First-principles data

gas-phase ligand-exchange reaction ReF₆ + Al(C₂H₅)₃ → Re(C₂H₅)F₅ + Al(C₂H₅)₂F by ωB97X-D3(BJ) -> Re-C distance (new bond in the first product) 2.08 Å, Re-C Mayer bond order (new bond in the first product) 1.04, Hirshfeld charge on the Re in the first product 0.83 e, Al-F distance (new bond in the second product) 1.67 Å, Al-F Mayer bond order (new bond in the second product) 1.06, Hirshfeld charge on the Al in the second product 0.63 e